Simulation summary

Task: estimate the DFT-r2SCAN result for tetragonal Au₄Ta (#87).
Answer: calculated band gap 0.0 eV

Q: What does DFT-HSE06 give for tetragonal GaScY (#129)?
A: The calculated band gap is 0.0 eV.

Q: What does DFT-r2SCAN give for tetragonal Au₂Ni₄Mn₂N (#139) (remark: not the ground state)?
A: The calculated band gap is 0.0 eV.

Q: What does evGW0@r2SCAN give for orthorhombic ScSeCl (#59)?
A: The calculated band gap is 3.3 eV.